Computed values

MS1 run on BiPd2Ca2, (100) slab, thickness: approx. 8 Å, indexing: ordered cell, substitution: Mg for outermost Ca (remark: doubtful) finished: DOS within ~0.2 eV of EF = 0.352 states/eV per atom
LDA run on Cu2NiIr [No. 99], (110) surface plane, 3.7 Å thin film finished: DOS within ~0.2 eV of EF = 1.503 states/eV per atom, spin polarization near EF = -5.11 %, maximum atom-resolved spin moment = 0.448 μB